First-principles data

Ag₂Nb(S₂)(P₂S₆) [Pnma, No. 62]
functional: r²SCAN+rVV10
atomisation energy per atom: 3.93 eV atom⁻¹

antifluorite Li₂Se [Fm3̄m, No. 225], geometry optimized with r2SCAN
functional: RPA
atomisation energy per atom: 3.20 eV atom⁻¹
measured: cohesive energy = 3.34 eV per atom (heats of formation)

C49 ZrSi₂, geometry optimized with r2SCAN
functional: RPA
atomisation energy per atom: 5.58 eV atom⁻¹

monoclinic NaSbS₂ [C2/c, No. 15]
functional: DFT (r2SCAN)
atomisation energy per atom: 3.18 eV atom⁻¹

berthierite (FeSb2S4) [Pnma]
functional: DFT (r2SCAN)
atomisation energy per atom: 3.42 eV atom⁻¹

Sr2Bi2O5 [Pnma]
functional: DFT (r2SCAN)
atomisation energy per atom: 4.59 eV atom⁻¹

hexagonal MnPtGa [P6₃/mmc, No. 194], geometry optimized with r2SCAN
functional: RPA
atomisation energy per atom: 4.22 eV atom⁻¹

szomolnokite (FeSO₄·H₂O)
functional: DFT (r2SCAN)
atomisation energy per atom: 4.30 eV atom⁻¹

ScAlO3 perovskite [Pnma]
functional: r²SCAN+rVV10
atomisation energy per atom: 6.94 eV atom⁻¹

Hg₃Se₂Br₂ [C2/m, No. 12]
functional: r²SCAN+rVV10
atomisation energy per atom: 1.95 eV atom⁻¹

γ-CuTi-type TiAg
functional: DFT (r2SCAN)
atomisation energy per atom: 3.83 eV atom⁻¹

ZrNiSn half-Heusler
functional: r²SCAN+rVV10
atomisation energy per atom: 5.56 eV atom⁻¹

Pb3(B3O7)(NO3) [Pnma]
functional: r²SCAN+rVV10
atomisation energy per atom: 5.39 eV atom⁻¹

Li₂CdGeS₄ [Pmn2₁, No. 31]
functional: DFT (r2SCAN)
atomisation energy per atom: 3.48 eV atom⁻¹

Sr₂CuO₂Br₂ [I4/mmm, No. 139]
functional: DFT (r2SCAN)
atomisation energy per atom: 4.45 eV atom⁻¹

dolomite (CaMg(CO₃)₂)
functional: DFT (r2SCAN)
atomisation energy per atom: 5.93 eV atom⁻¹